Calculated properties

When OsBaF6 in R-3m, no. 166 is calculated with LDA (remark: doubtful: it includes the strain energy of another functional's geometry), the formation enthalpy is -2.71 eV atom⁻¹.
When GaY2CaO in P4/mmm, no. 123 is calculated with PBEsol, the min. optical phonon freq. at Γ (imag. as negative) is 104.9 1/cm.
When HgMg4Se2Te3 in R3m (+1.6% uniaxial strain along [11-20], other dimensions held) is calculated with GW (G0W0@r2SCAN), the calculated lowest direct band-gap energy E_dir is 1.755 eV.
When AlB2-type vanadium diboride ((0001)-plane biaxial strain: -0.8%) is calculated with LDA, the calculated electronic band gap is 0.00 eV. Experiment gives unstrained VB2 (P6/mmm) a band gap of 0 eV (a metal, no gap).